DFT results

We ran transition-state theory on optB88-vdW//r²SCAN+rVV10 on (ethylcyclopentadienyl)(pyrrolyl)ruthenium adsorbed on β-Si$_3$N$_4$(0001) surface with OH and NH densities of 6.0 and 6.0 nm⁻², respectively (at a gas pressure of 10 Pa, in a 1.50 nm² simulation cell) (remark: not checked against measurements; the slab has a lower form) and found that its base-10 logarithm of the equilibrium fractional coverage of the intact adsorbate at 250 °C, without reactions is -3.4.
When Mo(CO)6 adsorbed on a full inhibitor layer of (dimethylamino)trimethylsilane (bound by SiMe3(NMe2) + H* → SiC3H9* + C2H7N; 2.8 per nm²), less one molecule per cell, on amorphous SiO$_2$ with 4.1 OH/nm² (at a gas pressure of 10 Pa, in a 1.45 nm² simulation cell) is calculated with transition-state theory on rev-vdW-DF2//r²SCAN+rVV10 (remark: not checked against measurements; one patch of a glass that a learned potential made; the slab has a lower form; with estimated vibrations), the base-10 logarithm of the equilibrium fractional coverage of the intact adsorbate at 250 °C, without reactions is -8.5.
When H2 adsorbed on hydroxylated monoclinic ZrO2(-111), with 4.5 bridging OH per nm², carrying the product of O-H* + RuO4 → O-RuO3(OH)* (at a gas pressure of 10 Pa, in a 1.33 nm² simulation cell) is calculated with transition-state theory on r²SCAN+rVV10 (remark: not checked against measurements), the base-10 logarithm of the equilibrium fractional coverage of the intact adsorbate at 250 °C, without reactions is -8.2.
When (benzene)(1,3-cyclohexadiene)ruthenium adsorbed on a full inhibitor layer of (dimethylamino)trimethylsilane (bound by SiMe3(NMe2) → SiC5H14N* + ½ H2; 1.9 per nm²) on clean (0001) surface of ruthenium (at a gas pressure of 10 Pa, in a 1.57 nm² simulation cell) is calculated with transition-state theory on rev-vdW-DF2//r²SCAN+rVV10 (remark: not checked against measurements; with estimated vibrations), the base-10 logarithm of the equilibrium fractional coverage of the intact adsorbate at 250 °C, without reactions is -9.6.
We ran transition-state theory on optB88-vdW//r²SCAN+rVV10 on (cyclopentadienyl)tris(dimethylamido)hafnium adsorbed on a full inhibitor layer of pivalic acid (bound by tBuCOOH → C5H9O2* + ½ H2; 3.4 per nm²) on clean (111) surface of copper (at a gas pressure of 10 Pa, in a 1.48 nm² simulation cell) (remark: not checked against measurements; with estimated vibrations) and found that its base-10 logarithm of the equilibrium fractional coverage of the intact adsorbate at 250 °C, without reactions is -8.0.
We ran transition-state theory on optB88-vdW//r²SCAN+rVV10 on tetrakis(dimethylamido)hafnium adsorbed on a full inhibitor layer of acetic acid (bound by AcOH → C2H3O2* + ½ H2; 5.6 per nm²), less one molecule per cell, on pristine TiN(100) (at a gas pressure of 10 Pa, in a 1.78 nm² simulation cell) (remark: not checked against measurements; its electronic state is in doubt; with estimated vibrations) and found that its base-10 logarithm of the equilibrium fractional coverage of the intact adsorbate at 250 °C, without reactions is -2.6.
When HfCl4 adsorbed on a full inhibitor layer of butylphosphonic acid (bound by BuPO3H2 + OH* → PC4H10O3* + H2O; 5.4 per nm²) on amorphous Al$_2$O$_3$ with 7.2 OH/nm² (at a gas pressure of 10 Pa, in a 1.11 nm² simulation cell) is calculated with transition-state theory on rev-vdW-DF2//r²SCAN+rVV10 (remark: not checked against measurements; one patch of a glass that a learned potential made; the reference layer relaxed to a lower form; the slab has a lower form; with estimated vibrations), the base-10 logarithm of the equilibrium fractional coverage of the intact adsorbate at 250 °C, without reactions is -10.0.
We ran transition-state theory on ωB97M-V//r²SCAN+rVV10 on tetrakis(tert-butoxo)hafnium adsorbed on a full inhibitor layer of trimethoxy(propyl)silane (bound by Si(nPr)(OMe)3 + H* → SiC5H13O2* + CH4O; 2.5 per nm²), less one molecule per cell, on amorphous HfO2 with 6.7 OH per nm² (1.19 nm² cell, gas at 10 Pa) (remark: not checked against measurements; crowded by its periodic images; one patch of a glass that a learned potential made; with estimated vibrations) and found that its base-10 logarithm of the equilibrium fractional coverage of the intact adsorbate at 250 °C, without reactions is -5.5.
We ran transition-state theory on r²SCAN+rVV10 on tetrakis(dimethylamido)hafnium adsorbed on a full inhibitor layer of acetylacetone (enol) (bound by Hacac → C5H7O2* + ½ H2; 2.4 per nm²) on clean (111) surface of platinum (at a gas pressure of 10 Pa, in a 1.67 nm² simulation cell) (remark: not checked against measurements; with estimated vibrations) and found that its base-10 logarithm of the equilibrium fractional coverage of the intact adsorbate at 250 °C, without reactions is -10.3.
We ran transition-state theory on r²SCAN+rVV10 on (cyclopentadienyl)tris(dimethylamido)hafnium adsorbed on a full inhibitor layer of hexafluoroacetylacetone (enol) (bound by Hhfac → C5HO2F6* + ½ H2; 2.0 per nm²), less one molecule per cell, on clean (110) surface of tungsten (at a gas pressure of 10 Pa, in a 1.48 nm² simulation cell) (remark: not checked against measurements; with estimated vibrations) and found that its base-10 logarithm of the equilibrium fractional coverage of the intact adsorbate at 250 °C, without reactions is 0.0.
We ran transition-state theory on optB88-vdW//r²SCAN+rVV10 on bis(acetylacetonato)dioxomolybdenum adsorbed on a full inhibitor layer of bis(dimethylamino)dimethylsilane (bound by SiMe2(NMe2)2 → SiC6H17N2* + ½ H2; 2.0 per nm²) on clean (110) surface of molybdenum (at a gas pressure of 10 Pa, in a 1.54 nm² simulation cell) (remark: not checked against measurements; it binds more strongly between the inhibitors; the adsorbed precursor is ionized, so this holds only at about one per cell; with estimated vibrations) and found that its base-10 logarithm of the equilibrium fractional coverage of the intact adsorbate at 250 °C, without reactions is -2.3.